Compound & System & Functional & Remark & Result \\
\hline
cubic AsGa & Ti at an interstitial site, charge +2, spin 1, about C3v symmetry, nucleus: Ti with 4 Ga at 2.66 to 2.71 Å and 6 As at 2.79 to 2.87 Å, part of the defect and with the most spin & HSE06 & - & net spin within the atom's Voronoi cell 1.630 electrons; l = 0 projected spin population in the atom's PAW sphere 0.012 electrons; p-orbital spin population in the atom's PAW sphere 0.014 electrons; N$_{d}$↑ − N$_{d}$↓ in the atom's PAW sphere 1.400 electrons \\
non-crystalline SnO$_{2}$ & reaction Sn-O + H2O → Sn-OH + H-O of one molecule with one Sn-O bond, one bond chosen for product stability, 1.97 Å long, coordination 5 O at the attacked Sn and 2 Sn at the leaving O, angle at that O 142° & PBE0-D3(BJ) on r2SCAN+rVV10 geometries & a learned potential made the glass & calculated Γ-point band gap of the cell before the molecule is introduced 3.08 eV; calculated Γ-point band gap of the supercell in the pre-reaction complex 3.18 eV \\
cubic BN & Co on the B site, charge 0, spin 1, about Cs symmetry, nucleus: Co with 4 N at 1.77 to 1.79 Å, part of the defect and with the most spin & r2SCAN on HSE06 geometries & not checked against measurements; the sign means little, as η is near 1 & ⁵⁹Co nuclear quadrupole coupling constant -41.1 MHz \\
non-crystalline In–Ga–Zn oxide with [In]:[Ga]:[Zn] = 2:3:1 & O atom (bonded to 3 In and 1 Ga; 2.67 Å from the defect) at an O vacancy holding one H (charge +1; as H on metal; the missing O was bonded to 2 In and 2 Ga; nearest metals Ga at 1.9 Å, In at 2.3 Å, Ga at 2.5 Å, In at 2.8 Å and Ga at 3.6 Å) & r2SCAN & not checked against measurements; a learned potential made the glass; without the cell's charged background, about 0.2 eV higher per unit of positive charge; with the core hole its sign may differ & O 1s binding energy shift in the initial-state approximation, relative to the O mean in the pristine film 0.32 eV; O 1s BE shift (initial state only, same atom, defective minus pristine) 0.34 eV \\
rutile TiO$_{2}$ codoped with 1 Zn_Ti and 1 W_Ti per 16 f.u. & lowest-energy arrangement found, fully relaxed cell, space group Fmm2, ideal rutile cell axes a ≤ b, monodomain at 0 K, strain held fixed & PBEsol & the same calculation in r2SCAN+rVV10 missed its lab check; a very soft mode makes the permittivity uncertain along one axis; functionals disagree over twofold along one direction; the cell is polar, so this may be a frozen ferroelectric's response; its symmetry isn't settled; undoped rutile TiO2 comes out much too soft & lower bound on the mean static permittivity 800; lower bound on the static permittivity along a 940; lower bound on the static permittivity along b 940; static relative permittivity along the c axis 630 \\
non-crystalline In–Ga–Zn oxide with [In]:[Ga]:[Zn] = 1:3:2 & In atom (bonded to 6 O; 3.93 Å from the defect) at interstitial H (charge -1; as a hydroxyl; nearest metals Ga at 2.5 Å, Zn at 2.5 Å, Zn at 2.6 Å, Ga at 2.7 Å and In at 2.9 Å) & r2SCAN & not checked against measurements; a learned potential made the glass; metals trap two of the electrons, and in HSE06 such forms are almost never as stable as charge +1; includes a lasting rearrangement of the glass; without the cell's charged background, about 0.2 eV higher per unit of positive charge; with the core hole its sign may differ & In 1s binding energy shift in the initial-state approximation, relative to the In mean in the pristine film 0.32 eV; In 1s BE shift (initial state only, same atom, defective minus pristine) 0.09 eV \\
non-crystalline In–Ga–Zn oxide with [In]:[Ga]:[Zn] = 4:1:1 & Ga atom (bonded to 4 O; 3.99 Å from the defect) at an O vacancy holding one H (charge +1; as H on metal; the missing O was bonded to 4 In; nearest metals In at 2.1 Å, In at 2.3 Å, In at 2.5 Å, In at 2.6 Å and Ga at 3.3 Å) & r2SCAN & not checked against measurements; a learned potential made the glass; without the cell's charged background, about 0.2 eV higher per unit of positive charge; with the core hole its sign may differ & Ga 1s binding energy shift in the initial-state approximation, relative to the Ga mean in the pristine film -0.04 eV; Ga 1s BE shift (initial state only, same atom, defective minus pristine) 0.08 eV \\
Ir(111) covered by a quarter monolayer of fcc-hollow O in a (2×2) structure & band of the bend of CH bonded to two C and Ru (mixed with the C-C stretch of CH bonded to two C and Ru; the highest in wavenumber of 7 such; 3 modes per cell) at the reacting site after the step RuCp2 → C10H9Ru* + H* (RuCp2 dissociates at a C-H bond of a ring), 1.0 nm² supercell & r2SCAN+rVV10 & such values missed their lab check in r2SCAN+rVV10; the product may have lower forms & harmonic vibrational frequency of the band's lowest mode 1425 cm-1; ω$_{harm}$ (highest mode of the band) 1436 cm-1 \\